First-principles data

triclinic niobium pentaiodide (P1̄), at 8 GPa
functional: r²SCAN+D3(BJ)
longest Nb–X distance (X = first-shell neighbor): 2.831 Å
dilatation ΔV/V: -22.65 %

monoclinic RhCoRu₂Ni₂ (Cm), at 16 GPa
functional: MS-PBEl
magnetic moment: 0.42 μB/atom

tetragonal Li₄TiS₄ (I4̄2m)
functional: PET-OMAD-S (machine-learned potential)
formation enthalpy: -1.33 eV atom⁻¹

trigonal BaFeSbO₆ (P312), ferromagnetic (101̄0) sheets with alternating magnetization
functional: OFR2
maximum spin magnetic moment on a single atom: 2.273 Bohr magnetons

Sn3GeO8 (Pmmm), +1% biaxial strain in the (010) plane, other dimensions held
functional: LDA
hole effective mass m_h* harmonically averaged over directions: 1.669 m_e

hexagonal diiron silicide (P6̄2m)
functional: PBEsol+SOC
magnetic moment: 1.29 μB/atom

La4Zn4InSn3 (Pm)
functional: LDA
near-Fermi-level density of states (DOS, window half-width ≈ 0.4 eV): 0.590 states/eV per atom

In4Ga3AlAs8 (P-4m2), on the lattice of In4Ga3AlSb8
functional: GGA-PBEsol
remark: doubtful
extinction coefficient κ (λ = 589 nm): 1.995
193 nm refractive index: 0.820